At the DFT (r2SCAN) level, an In atom (with a share of the trapped electrons; neighbours O at 2.11 and 2.18 Å; nearest metal In at 2.83 Å; 1.76 Å from the defect) at an O vacancy holding one H (charge -1; as H on metal; the missing O was bonded to 2 In and 1 Ga; nearest metals In at 1.8 Å, In at 2.1 Å, Ga at 2.1 Å, In at 3.7 Å and Ga at 3.7 Å) in indium gallium oxide (amorphous, 1 In per 1 Ga) (remark: such values missed their lab check, which had only other elements; a learned potential made the glass; metals trap two of the electrons, and in HSE06 such forms are almost never as stable as charge +1) shows a quadrupole coupling C_Q of ¹¹⁵In of -503 MHz and a field-gradient asymmetry η of 0.88.